zincblende Ge0.5Si0.5, N replacing Ge (N_Ge), ordered model, neutral, 1 unpaired electron, N relaxed off the site | PBEsol (remark: from a small supercell, whose images affect the defect strongly) | distance from N to Si (the 3 nearest Si among the neighbors of N and of its starting site): 1.85 Å | stretching force constant between N and Si (the 3 nearest Si among the neighbors of N and of its starting site): 7.9 eV/Å² | distance from N to Si (the 4th nearest Si among the neighbors of N and of its starting site): 3.11 Å | stretching force constant between N and Si (the 4th nearest Si among the neighbors of N and of its starting site): -0.2 eV/Å²
a-In2O3, O atom (bonded to 4 In; 3.70 Å from the defect) at an O vacancy (charge 0; the missing O was bonded to 3 In; nearest metals In at 1.8 Å, In at 1.8 Å, In at 2.5 Å, In at 3.4 Å and In at 3.7 Å) | r²SCAN (remark: not checked against measurements; a learned potential made the glass; with the core hole its sign may differ) | initial-state O 1s binding-energy shift (relative to its element's mean in the defect-free film): 0.66 eV | initial-state O 1s binding-energy shift (relative to the same atom without the defect): 0.09 eV
gas-phase reaction [Al(NHtBu)3]2 → 2 Al(NHtBu)3 | ωB97M-V//PBE0-D3(BJ) (remark: not checked against measurements) | dissociation enthalpy at 298 K: 237.0 kJ/mol | Gibbs energy of reaction at 298 K and 1 bar: 165 kJ/mol | Gibbs energy of reaction at 500 K and 1 bar: 116 kJ/mol | Gibbs energy of reaction at 700 K and 1 bar: 68 kJ/mol
pair of neutral H and Se atoms in vacuum, lowest electronic state found, relative to the separate atoms | scalar-relativistic MP2 (remark: not checked against measurements) | interaction energy (0.25 Å apart): 439.0 eV | interaction energy (0.3 Å apart): 287.8 eV | interaction energy (0.35 Å apart): 199.1 eV | interaction energy (0.4 Å apart): 143.8 eV | interaction energy (0.45 Å apart): 107.0 eV | interaction energy (0.5 Å apart): 81.01 eV
bilayer 3R-WS2 with stacking sequence AbA-BcB from bottom to top, at +4% biaxial strain, sites lettered from the bottom, anions in capitals | LDA (remark: not checked against measurements) | interlayer spacing between the facing atomic planes: 2.871 Å | electrostatic potential step (vacuum above minus below): -98.2 mV | interlayer shear mode of rigid layers: 20.4 cm-1 | interlayer breathing mode of rigid layers: 31.4 cm-1 | splitting of the top two valence bands at K: 112 meV | mean electrostatic potential at the upper layer's atoms minus the lower's: -98.4 mV
amorphous Ta2O5 with 4.7 OH per nm², reaction Ru(tmm)(CO)3 → Ru(tmm)(CO)2* + CO (Ru(tmm)(CO)3 = tricarbonyl(trimethylenemethane)ruthenium) at a full inhibitor layer of (dimethylamino)trimethylsilane (bound by SiMe3(NMe2) + H* → SiC3H9* + C2H7N; 3.9 per nm²), 1.27 nm² cell | ωB97M-V//r²SCAN+rVV10 (remark: not checked against measurements; from a constrained structure, not a true saddle; one patch of a glass that a learned potential made; the slab has a lower form) | transition-state energy (relative to the separated reactants): 5.10 eV | activation barrier (from the adsorbed state): 5.72 eV | shift of the transition-state energy by the inhibitor (inhibited less uninhibited surface, each at its best site): 4.46 eV
the (103)[010] symmetric tilt grain boundary in θ-CuAl2 | RPBE (remark: not checked against measurements; sensitive to the k-points) | grain boundary energy: 0.355 J/m²
4H-SiC, Co interstitial (Co_i), net spin 1 μB at charge 0 and 0 μB at charge -1 | HISS (remark: one charge is never the lowest (negative U); such values missed their lab check) | emission width at 0 K (electron capture at charge 0): 0.38 eV | emission width at 0 K (hole capture at charge -1): 0.41 eV
wurtzite GaN alloyed with Sc at 50% of cation sites, where Sc-containing and Sc-free basal cation planes alternate, stress-free, Ga24Sc24N48 cell | PBEsol (remark: the same calculation in r2SCAN+rVV10 missed its lab check) | optical permittivity perpendicular to c: 6.68 | optical permittivity along c: 6.50
α-cristobalite SiO2(101) with 4.9 single Si-OH groups per nm², etch step (*O)2SiF2 + HF(g) → (*O)SiF3 + *OH (HF breaking the Si-O back bond; once the site has reacted with 1 HF), 1.63 nm² cell | r²SCAN+rVV10 (remark: not checked against measurements) | adsorption energy before reaction (negative if bound): -0.67 eV | reaction energy (from the separated reactants to the product): -0.33 eV | reaction energy (from the separated reactants to the product, at the best site found): -0.50 eV
perovskite SrZrO3 with 6 Sr replaced by Ba in a supercell of 8 formula units, one quasi-random cell, stress-free | HSE06 on r²SCAN+rVV10 geometries (remark: not checked against measurements) | energy relative to 0.25 perovskite SrZrO3 + 0.75 perovskite BaZrO3: 42.2 meV per formula unit
bare TiN(100) following fluorine adsorption, 11.2 × 10¹⁴ cm⁻² F added, removal of one surface atom as TiF(g), 0.71 nm² cell | rev-vdW-DF2//r²SCAN+rVV10 (remark: not checked against measurements; an upper bound; the slab may be too thin) | removal energy (at the easiest site found, with any ligands taken from the surface): 7.75 eV
tricarbonyl(1,3-cyclohexadiene)ruthenium adsorbed on Ru(0001), with a full layer of H in fcc hollows, coverage 0.99 per nm², intact | r²SCAN+rVV10 | deformation energy of the surface: 0.00 eV | deformation energy of the adsorbate: 0.01 eV | interaction energy of the deformed adsorbate and surface: -0.67 eV | nonlocal dispersion term of the adsorption energy: -0.54 eV
β-Si3N4, H–C defect pair (H_i–C_Si), net spin 1 μB at charge -2 and 0 μB at charge -3, in a metastable form at charge -2 | HISS (remark: one charge is never the lowest (negative U); this method missed its lab check) | transition level above valence band (-2/-3): 4.52 eV | transition level below conduction band (-2/-3): 2.10 eV
amorphous Ga-Zn-O with Ga:Zn = 5:1, Ga atom (neighbours O at 1.87, 1.88, 1.98, 1.99 and 2.01 Å; nearest metal Ga at 2.71 Å; 4.67 Å from the defect) at an O vacancy holding one H (charge 0; as H on metal; the missing O was bonded to 3 Ga and 1 Zn; nearest metals Ga at 1.6 Å, Ga at 1.9 Å, Ga at 2.3 Å, Zn at 2.7 Å and Ga at 3.4 Å) | HSE06 on r²SCAN geometries (remark: not checked against measurements; a learned potential made the glass; this method's Ga and In couplings were 30 to 70% too small in two measured radicals; the isotropic part lacks core polarization; this form is never the stable one in HSE06) | isotropic ⁶⁹Ga hyperfine coupling: 23.5 MHz | principal ⁶⁹Ga hyperfine value (smallest in size): 22.6 MHz | principal ⁶⁹Ga hyperfine value (middle in size): 22.7 MHz | principal ⁶⁹Ga hyperfine value (largest in size): 25.3 MHz
amorphous In-Zn oxide (In:Zn = 1:3), O atom (bonded to 4 Zn; 3.80 Å from the defect) at an O vacancy holding one H (charge -1; as H on metal; the missing O was bonded to 1 In and 3 Zn; nearest metals Zn at 1.9 Å, Zn at 2.0 Å, Zn at 2.1 Å, In at 2.1 Å and Zn at 3.0 Å) | r²SCAN (remark: not checked against measurements; a learned potential made the glass; it may ionize in a larger cell; metals trap two of the electrons, and in HSE06 such forms are almost never as stable as charge +1; without the cell's charged background, about 0.2 eV higher per unit of positive charge; with the core hole its sign may differ) | initial-state O 1s binding-energy shift (relative to its element's mean in the defect-free film): -0.43 eV | initial-state O 1s binding-energy shift (relative to the same atom without the defect): -0.36 eV
gas-phase reaction Ge(triaz)2 → Ge(triaz) + triaz, triaz: 1,3-diisopropyltriazenido | PBE0-D3(BJ) | shortest Ge-N distance to the leaving ligand in the reactant: 1.970 Å | longest Ge-N distance to the leaving ligand in the reactant: 2.272 Å | total Wiberg-Mayer bond order to the leaving ligand: 1.07 | Bader charge on the leaving ligand in the reactant: -0.60 e | electronic dissociation energy to unrelaxed fragments: 338 kJ/mol
gas-phase dissociative electron attachment e⁻ + Co(CO)(NO)(NCMe) → Co(CO)(NCMe) + NO⁻, NCMe: acetonitrile | r²SCAN-D4//ωB97X-D3(BJ) (remark: not checked against measurements; the double hybrid and the other functionals disagree) | thermochemical threshold energy at 0 K: 1.89 eV
surface reaction CH3C(CH2)CH3_ads → CH3C(CH)CH3_ads + H_ads on single-crystal W(110) | harmonic transition-state theory on RPBE//rev-vdW-DF2 | log10 of the forward rate constant in s⁻¹ (200 °C): 9.5 | log10 of the forward rate constant in s⁻¹ (300 °C): 10.2 | log10 of the forward rate constant in s⁻¹ (400 °C): 10.7 | log10 of the backward rate constant in s⁻¹ (300 °C, per site at unit coverages): 5.1 | log10 of the reaction probability per collision from the gas (300 °C): -3.0
gaseous YCl⁺, doublet, cation of: yttrium monochloride | ωB97X-D3(BJ) | zero-point energy: 0.028 eV | harmonic wavenumber: 452 cm-1
SiHI3 adsorbed on Si/Ti-terminated C54-TiSi2(131) (axes a < b < c) | RPBE//rev-vdW-DF2 (remark: the same calculation in rev-vdW-DF2 missed its lab check on binding energies; an adsorbate has partly split; some starts fell apart, so it may be short-lived) | harmonic free energy of adsorption at 10 Pa (200 °C): 0.38 eV | harmonic free energy of adsorption at 10 Pa (300 °C): 0.63 eV | harmonic free energy of adsorption at 10 Pa (400 °C): 0.89 eV
single Pd atom on freestanding pristine monolayer 1H-TaS2, at the transition state for passing through | rev-vdW-DF2 | deformation energy of the sheet: 4.38 eV
amorphous In-Ga-Zn-O (In:Ga:Zn = 3:1:2), In atom (with a share of the trapped electrons; neighbours O at 2.05, 2.08, 2.27, 2.33 and 2.59 Å; nearest metal In at 2.82 Å; 3.59 Å from the defect) at interstitial H (charge -1; as a hydroxyl; nearest metals Zn at 2.2 Å, In at 2.5 Å, In at 2.7 Å, Ga at 3.3 Å and Ga at 3.3 Å) | HSE06 on r²SCAN geometries (remark: such values missed their lab check, which had only other elements; a learned potential made the glass; the structure isn't a minimum in HSE06; it may ionize in a larger cell; metals trap two of the electrons, and in HSE06 such forms are almost never as stable as charge +1; includes a lasting rearrangement of the glass) | quadrupole coupling C_Q of ¹¹⁵In: 252 MHz | field-gradient asymmetry η: 0.76
gaseous MnF2⁺, quintet, cation of: manganese difluoride | ωB97X-D3(BJ) | Hirshfeld charge on the Mn atom: 1.19 e | Hirshfeld charge on each F atom: -0.09 e | Hirshfeld spin population on the Mn atom: 3.79 | Hirshfeld spin population on each F atom: 0.10
gas-phase silylation Cu(acac)2 + Si2H6 → Cu(SiH3)(acac) + SiH3OC(CH3)(CHC(CH3)(O)), acac: acetylacetonate | ωB97M-V//ωB97X-D3(BJ) (remark: not checked against measurements) | reaction enthalpy at 298 K: 75.3 kJ/mol | Gibbs energy of reaction at 100 °C and 1 bar: 59.9 kJ/mol | Gibbs energy of reaction at 200 °C and 1 bar: 56.1 kJ/mol | Gibbs energy of reaction at 300 °C and 1 bar: 52.4 kJ/mol | Gibbs energy of reaction at 400 °C and 1 bar: 48.8 kJ/mol
an isolated pair of neutral Co and Ge atoms, lowest electronic state found, spin-unrestricted | scalar-relativistic r²SCAN | expectation value of S² (1.2 Å apart): 0.76 | expectation value of S² (1.3 Å apart): 0.76 | expectation value of S² (1.4 Å apart): 0.76 | expectation value of S² (1.5 Å apart): 0.81 | expectation value of S² (1.6 Å apart): 0.86 | expectation value of S² (1.8 Å apart): 1.12
nickel-doped ZrO2 in the polar Pca2_1 phase, Ni on 3.12% of cation sites with compensating V_O on 1.56% of O sites, stress-free, one quasi-random Zr31NiO63 cell, uniform polarization reversal through the tetragonal structure | r²SCAN (remark: not checked against measurements) | energy of the reversed state relative to the start, with the dopants left in place: 20.1 meV per formula unit | spontaneous polarization (half the charge switched along c): 47.4 μC/cm²
an isolated pair of neutral Co and Pd atoms, lowest electronic state found, relative to the separate atoms | scalar-relativistic r²SCAN (remark: not checked against measurements) | interaction energy (0.7 Å apart): 559.4 eV | interaction energy (0.8 Å apart): 321.7 eV
entrance-channel complex of the gas-phase AlF3 + SiH3 → AlF2 + SiH3F abstraction, doublet | PBE0-D3(BJ)//ωB97X-D3(BJ) (remark: not checked against measurements) | enthalpy at 298 K relative to the separated reactants: -43.4 kJ/mol
amorphous In-Ga-Zn-O (In:Ga:Zn = 2:1:2), O atom (neighbours Zn at 1.99 Å (which has 4 O), Zn at 1.99 Å (4 O), In at 2.16 Å (5 O), In at 2.26 Å (6 O); 2.7 Å from the defect) at interstitial H (charge 0; as H on metal; nearest metals Zn at 1.7 Å, In at 2.0 Å, Zn at 3.1 Å, In at 3.2 Å and Ga at 3.3 Å) | HSE06 on r²SCAN geometries (remark: a learned potential made the glass; the structure isn't a minimum in HSE06; this form is never the stable one in HSE06) | isotropic ¹⁷O hyperfine coupling: -21.6 MHz | principal ¹⁷O hyperfine value (smallest in size): -7.7 MHz | principal ¹⁷O hyperfine value (middle in size): -7.9 MHz | principal ¹⁷O hyperfine value (largest in size): -49.1 MHz
HI on clean NiSi(010) (Pnma setting, b the shortest axis), coverage 0.89 per nm², intact | r²SCAN+rVV10 (remark: the thin slab distorts; at best metastable, as a reacted form is lower in r2SCAN+rVV10) | shortest bond from adsorbate I to surface Ni: 2.63 Å | largest change in I-H bond length on adsorption: 0.025 Å
unpassivated, adsorbate-free Si(001) surface, 2×1, reaction GeH3SiH3(g) → GeH3* + SiH3* (dissociative adsorption; the two halves go to opposite ends of two neighbouring dimers) at whichever two nearby dimer atoms give the lowest path (bare Si and bare Si), 2.36 nm² cell | transition-state theory on HSE06-D3(BJ)//r²SCAN+rVV10 (remark: r2SCAN+rVV10 missed its lab check on barriers; other bonds change too) | log10 of the rate of crossing the barrier in s⁻¹ (from the gas at 1 Torr, per free site, 400 °C): 4.0 | log10 of the rate of crossing the barrier in s⁻¹ (from the gas at 1 Torr, per free site, 600 °C): 3.5 | log10 of the rate of crossing the barrier in s⁻¹ (from the gas at 1 Torr, per free site, 800 °C): 3.3 | log10 of the rate of crossing the barrier in s⁻¹ (from the gas at 1 Torr, per free site, 1000 °C): 3.1 | log10 of the rate constant of crossing the barrier in s⁻¹ (from the adsorbed state, 400 °C): 8.8 | log10 of the rate constant of crossing the barrier in s⁻¹ (from the adsorbed state, 600 °C): 9.7